First-principles data

Crystal & Symmetry & System & Theory & Remark & Result \\
\hline
SrTiO & Amm2 & - & r²SCAN & - & largest site-resolved magnetic moment 1.05 Bohr magnetons; μ_0M 0.01 T; abs(P(E_F)) 4 %; FM stabilisation energy against the most favourable competing order -20 meV per magnetic atom \\
Nb2SeO6 & C2 & - & r²SCAN+rVV10 & - & theoretical lowest direct bandgap 1.03 eV \\
MnCo2CuInSi & P4/nmm & - & r²SCAN & - & formation energy from the elements -0.12 eV/atom \\
BiNiO2F & Cm & - & r²SCAN+rVV10 & - & modulus of rigidity 42 GPa; E 110 GPa \\
Ga2V4S7 & C2/m & - & HSE & - & theoretical lowest direct bandgap 1.48 eV \\
Y3FeC & Cmcm & - & GGA-PBEsol & - & volume per atom 20.1 Å³/atom \\
ZnNi2GeO5 & R-3m & - & r²SCAN+U & - & volume per atom 10.0 Å³/atom \\
BiRuO4 & Pna21 & - & r²SCAN+rVV10 & - & formation energy from the elements -1.25 eV/atom \\
NiAl2O4 & P4122 & plane: (0 0 1), along: 1 0 0 & GGA-PBEsol & - & ideal shear strength (ISS) 26.4 GPa; γ at τ_max 26 % \\
MgRu & P4/mmm & non-spin-polarized & r²SCAN & - & theoretical band gap E_g 0.00 eV \\
Ga2Si & P2/c & - & r²SCAN & - & volume per atom 19.7 Å³/atom \\
Fe3CuAl6 & P4/mmm & - & r²SCAN & - & volume per atom 12.5 Å³/atom \\
Ti2VO5 & Cc & - & HSE & - & theoretical lowest direct bandgap 1.33 eV; density 4.46 g cm⁻³; energy above the convex hull of competing phases 39 meV atom⁻¹ \\
NaLiTe & P4/nmm & - & r²SCAN & - & formation energy from the elements -1.18 eV/atom \\
Ni2In2O5 & P-3m1 & - & r²SCAN+U & - & volume per atom 11.8 Å³/atom \\
Ga4SnSb2Se & I-42m & - & G0W0 from HSE06 with spin-orbit coupling & - & E_inv (G0W0, negative for inverted bands) 0.65 eV; classification margin from one-shot GW 0.65 eV; lasting inversion energy from one-shot GW 0.65 eV \\
Bi2IrSe5 & P2/m & - & r²SCAN+rVV10 & - & magnetic moment 0.00 μ_B/atom \\
MnFeSe2I & C2/m & - & r²SCAN+rVV10 & - & formation energy from the elements -0.55 eV/atom \\
Y2SnSe4 & Pnma & - & r²SCAN+rVV10 & - & theoretical band gap E_g 1.66 eV \\
Sr2Ca2MnFeNb2O11F & Cc & - & r²SCAN & - & density 4.95 g cm⁻³; cohesive energy (E_coh) 5.98 eV/atom \\
SiO2 & I-42d & compare: structure & PBEsol against the same structure relaxed again & - & relative energy ΔE_PBEsol referenced to the lower-energy structure reported for the trial 314 meV atom⁻¹ \\
NaAtF6 & R-3 & - & r²SCAN & - & density 4.38 g cm⁻³ \\
Y2Zn2TaN5 & Pm & - & r²SCAN & - & density 6.94 g cm⁻³; energy above the convex hull of competing phases 50 meV atom⁻¹; cohesive energy (E_coh) 5.46 eV/atom \\
ordered Sn0.25Ge0.25Si0.5 & P63mc & - & r²SCAN & - & magnetic moment 0.00 μ_B/atom \\
ScInHfS5 & R-3m & - & r²SCAN+rVV10 & - & magnetic moment 0.00 μ_B/atom \\
Cu3CdAs4 & I-42m & - & r²SCAN+rVV10 & - & volume per atom 17.0 Å³/atom \\
InTiO & P321 & - & r²SCAN & the magnetic order is undecided & largest site-resolved magnetic moment 1.00 Bohr magnetons; μ_0M 0.04 T; abs(P(E_F)) 23 %; FM stabilisation energy against the most favourable competing order 0.0 meV per magnetic atom \\
Rb3LaF6 & P21/c & (11-2)-oriented surface & r²SCAN & - & surface energy γ 0.28 J m-2 \\
W2O5I2 & C2/m & (001) surface, against: water & HSE06, as a correction to r²SCAN & - & ionization energy I from DFT-HSE06 6.12 eV; electron affinity χ calculated with HSE06 5.10 eV \\
ZrTcO4 & I-4m2 & - & r²SCAN & - & magnetic moment 0.00 μ_B/atom \\
Mg2WSe5 & P-6m2 & - & r²SCAN+rVV10 & - & density 6.09 g cm⁻³; energy above the convex hull of competing phases 285 meV atom⁻¹; cohesive energy (E_coh) 3.88 eV/atom; N(E_F) 0.40 per eV per atom \\
YMnGe & P4/nmm & - & r²SCAN & - & magnetic moment 0.00 μ_B/atom \\